Calculations on SiH3F* on Si-terminated IrSi(011) (setting with b < a < c) with optB88-vdW//rev-vdW-DF2 (remark: the same calculation in rev-vdW-DF2 missed its lab check; some starts fell apart, so it may be short-lived) yield a binding energy to the surface (negative if bound) of -0.30 eV and an E_f [HF(g)/SiH4(g)/H2(g) reference] of -1.47 eV.
With HSE06-D3//r²SCAN+rVV10, we obtain for atomic N on the AlN(0001) surface with its top Al atoms 75% NH2-capped and 25% NH3-capped (1.00 adsorbates per nm²) (remark: not checked against measurements; the slab has an unscreened polarization field; at best metastable, as a reacted form is lower in r2SCAN+rVV10) a ΔE_ads (negative means binding) of -1.01 eV and an adsorption energy E_ads, with ½ E(N2) as the adsorbate reference of 3.89 eV.
Calculations on adsorbed TMA on the clean GaN (10-10) facet (undissociated, 1.01 molecules/nm²) with r²SCAN+rVV10 (remark: not checked against measurements; partly dissociated, with a bond stretched by over 18%; counts from the monomer, though the vapour can be largely dimers; at best metastable, as a reacted form is lower in r2SCAN+rVV10) yield a ΔE_ads (negative means binding) of -2.45 eV.
With rev-vdW-DF2//r²SCAN+rVV10, we obtain for GaMe3 adsorbed on Ge(100)-(2×1), with one H on each dimer atom (undissociated, 0.78 molecules/nm²) (remark: not checked against measurements; at best metastable, as a reacted form is lower in r2SCAN+rVV10) a ΔE_ads (negative means binding) of -0.45 eV.
Calculations on SiMe2(NMe2)2 adsorbed on diamond(100)-(2×1), with one H on each dimer atom (undissociated, 0.99 molecules/nm²) with r²SCAN+rVV10 (remark: not checked against measurements) yield a ΔE_ads (negative means binding) of -0.52 eV.
With optB88-vdW//rev-vdW-DF2, we obtain for SiClI3* on Si-terminated PtSi(011) (setting with b < a < c) (remark: the same calculation in rev-vdW-DF2 missed its lab check; a pose with a barely broken bond is lower; some starts fell apart, so it may be short-lived) a binding energy to the surface (negative if bound) of -0.84 eV and a ΔE_form (ref. HCl(g), SiH4(g), HI(g), H2(g)) of -3.67 eV.
Calculations on benzotriazole adsorbed on amorphous SiO2 with 2.1 OSiMe3 and 2.1 OH per nm² (undissociated, 0.69 molecules/nm²) with HSE06-D3//r²SCAN+rVV10 (remark: not checked against measurements; distant slab atoms move, so it may depend on the cell's size; one small patch, and a learned potential made the glass; the surface is metastable, as it has a lower form) yield a ΔE_ads (negative means binding) of -0.92 eV.
With RPBE//rev-vdW-DF2, we obtain for CoCp2 adsorbed on Co(0001) (remark: the same calculation in rev-vdW-DF2 missed its lab check) a binding energy to the surface (negative if bound) of -0.13 eV and a formation energy E_f with respect to solid cobalt and gaseous CH4 and H2 of 13.45 eV.
With HSE06-D3//r²SCAN+rVV10, we obtain for CoCp2 adsorbed on fluorinated α-Al2O3(0001), with 15.3 bridging F per nm² (coverage 0.73 per nm², intact) (remark: not checked against measurements) a ΔE_ads (negative means binding) of -0.50 eV.
Calculations on Ru(acac)3 adsorbed on Ru(0001), with a quarter layer of O in hcp hollows (2×2) (coverage 0.57 per nm², intact) with vdW-DF2 (remark: not checked against measurements; partly dissociated, with a bond stretched by over 18%) yield a ΔE_ads (negative means binding) of -1.51 eV.
With RPA+rSE@PBEsol//r²SCAN+rVV10, we obtain for CO on clean monoclinic ZrO2(-111) (undissociated, 0.75 molecules/nm²) (remark: not checked against measurements) a ΔE_ads (negative means binding) of -0.56 eV.
With HSE06-D3//r²SCAN+rVV10, we obtain for atomic H adsorbed on amorphous Si2N2O with 1.7 NH2, 3.4 OH and 3.4 NH per nm² (0.85 adsorbates per nm²) (remark: not checked against measurements; one small patch, and a learned potential made the glass; the surface is metastable, as it has a lower form) a ΔE_ads (negative means binding) of -0.05 eV and an adsorption energy E_ads, with ½ E(H2) as the adsorbate reference of 2.22 eV.
With r²SCAN+rVV10, we obtain for HCl on W(110) with one threefold-hollow O per two surface W atoms in a (2×1) arrangement (undissociated, 0.88 molecules/nm²) (remark: not checked against measurements; at best metastable, as a reacted form is lower in r2SCAN+rVV10) a ΔE_ads (negative means binding) of -0.35 eV.
With RPBE-D3//r²SCAN+rVV10, we obtain for SiMe3(NMe2) adsorbed on bare β-Si3N4(0001) (undissociated, 0.67 molecules/nm²) (remark: not checked against measurements; the surface is metastable, as it has a lower form; at best metastable, as a reacted form is lower in r2SCAN+rVV10) a ΔE_ads (negative means binding) of -2.10 eV.
Calculations on SiH4 adsorbed on fluorinated anatase TiO2(101), with 5.2 terminal F and 5.2 bridging F per nm² (coverage 0.86 per nm², intact) with r²SCAN+rVV10 (remark: not checked against measurements) yield a ΔE_ads (negative means binding) of -0.19 eV.
With r²SCAN+rVV10, we obtain for Pt(MeCp)Me3 adsorbed on bare NiSi(010), in the setting Pnma, whose b is the shortest axis (undissociated, 0.89 molecules/nm²) (remark: not checked against measurements; partly dissociated, with a bond stretched by over 18%; the thin slab distorts; the surface is metastable, as it has a lower form; at best metastable, as a reacted form is lower in r2SCAN+rVV10) a ΔE_ads (negative means binding) of -1.73 eV.
With HSE06-D3//r²SCAN+rVV10, we obtain for WF6 adsorbed on amorphous InGaZnO4 with 6.9 OH per nm² (coverage 0.86 per nm², intact) (remark: not checked against measurements; one small patch, and a learned potential made the glass; the surface is metastable, as it has a lower form; a bond of the surface opens) a ΔE_ads (negative means binding) of -2.08 eV.
Calculations on Al(CH3O)Cl2 adsorbed on the Al-terminated Al3Ta(110) surface with r²SCAN+rVV10//rev-vdW-DF2 (remark: the same calculation in rev-vdW-DF2 missed its lab check) yield a binding energy to the surface (negative if bound) of -3.02 eV and a formation energy with Al(s), CH4(g), H2O(g), HCl(g) and H2(g) as reference species of -4.63 eV.
With ωB97M-V//r²SCAN+rVV10, we obtain for Ru(EtCp)2 adsorbed on 4H-SiC(0001), with one OH on each top Si atom (undissociated, 1.02 molecules/nm²) (remark: not checked against measurements; an idealized termination) a ΔE_ads (negative means binding) of -0.89 eV.
Calculations on HfCp(NMe2)3 adsorbed on a free monolayer of WSe2 (coverage 0.66 per nm², intact) with r²SCAN+rVV10 (remark: not checked against measurements) yield a ΔE_ads (negative means binding) of -0.75 eV.
With optB88-vdW//rev-vdW-DF2, we obtain for SiHCl3 adsorbed on Rh(111) (remark: the same calculation in rev-vdW-DF2 missed its lab check; some starts fell apart, so it may be short-lived) a binding energy to the surface (negative if bound) of -0.64 eV and an E_f [HCl(g)/SiH4(g)/H2(g) reference] of -3.14 eV.
Calculations on PH3 adsorbate on a hydroxylated Y2O3(111) surface (bixbyite structure) with a bridging OH coverage of 3.1 per nm² (undissociated, 0.52 molecules/nm²) with rev-vdW-DF2//r²SCAN+rVV10 (remark: not checked against measurements) yield a ΔE_ads (negative means binding) of -0.40 eV.
With r²SCAN+rVV10//rev-vdW-DF2, we obtain for Al(C2H5)2(dmap) adsorbed on Al-terminated θ-CuAl2(001) (dmap: 1-dimethylamino-2-propoxide) (remark: the same calculation in rev-vdW-DF2 missed its lab check) a binding energy to the surface (negative if bound) of -1.93 eV and a formation energy with Al(s), CH4(g), H2O(g), NH3(g) and H2(g) as reference species of 4.65 eV.
Calculations on Al(C2H5)3 coadsorbed with a pre-existing Cp adlayer (1.8 per nm²) on Al/Ni-terminated NiAl(110) (lateral cell area: 1.64 nm²) with optB88-vdW//rev-vdW-DF2 (remark: the same calculation in rev-vdW-DF2 missed its lab check on clean surfaces) yield a binding energy to the surface (negative if bound) of -1.34 eV.
With ωB97M-V//r²SCAN+rVV10, we obtain for aniline adsorbed on bare MgO(100) (coverage 0.71 per nm², intact) a ΔE_ads (negative means binding) of -1.01 eV.
With r²SCAN+rVV10, we obtain for H2O adsorbed on θ-TaN(0001), with a full layer of NH in the places of the next N (coverage 1.12 per nm², intact) (remark: not checked against measurements; an idealized termination) a ΔE_ads (negative means binding) of -0.32 eV.
Calculations on RuCp2 adsorbed on Si(100)-(2×1), with one H on each dimer atom (coverage 0.85 per nm², intact) with RPA@PBEsol//r²SCAN+rVV10 (remark: not checked against measurements) yield a ΔE_ads (negative means binding) of -0.43 eV.
With HSE06-D3//r²SCAN+rVV10, we obtain for SiHMe3 adsorbed on Si0.5Ge0.5(100)-(2×1), with one Cl on each dimer atom (coverage 0.82 per nm², intact) (remark: not checked against measurements; one random arrangement of the alloy) a ΔE_ads (negative means binding) of -0.32 eV.
With r²SCAN+rVV10//rev-vdW-DF2, we obtain for SiO on Al/Ir-terminated IrAl(110) (remark: the same calculation in rev-vdW-DF2 missed its lab check; a pose that displaces a surface atom is lower) a binding energy to the surface (negative if bound) of -3.27 eV and an E_f [H2O(g)/SiH4(g)/H2(g) reference] of -1.52 eV.
Calculations on CH3OH(ads) on CH2CHCH2-precovered Mo(110) with a CH2CHCH2 areal density of 2.7 × 10^14 cm⁻² (lateral cell area: 1.12 nm²) with RPBE//rev-vdW-DF2 (remark: the same calculation in rev-vdW-DF2 missed its lab check on clean surfaces) yield a binding energy to the surface (negative if bound) of 0.03 eV and a weakening of adsorption relative to the clean surface (positive if weaker) of 0.30 eV.
With r²SCAN+rVV10//rev-vdW-DF2, we obtain for HCl adsorbed on the silicon-terminated (112) face of tetragonal MoSi2 already carrying 7.3 silicon adatoms per square nanometer (lateral cell area: 1.24 nm²) (remark: the same calculation in rev-vdW-DF2 missed its lab check on clean surfaces; the search may have missed a lower arrangement of the layer) a binding energy to the surface (negative if bound) of -0.42 eV and a weakening of adsorption relative to the clean surface (positive if weaker) of -0.13 eV.
Calculations on HF(ads) on the clean (001) surface of tetragonal W2N isotypic with β-Mo2N (undissociated, 0.68 molecules/nm²) with RPBE (remark: the same calculation in r2SCAN+rVV10 missed its lab check; the surface is metastable, as it has a lower form; at best metastable, as a reacted form is lower in r2SCAN+rVV10) yield a ΔE_ads (negative means binding) of -0.21 eV.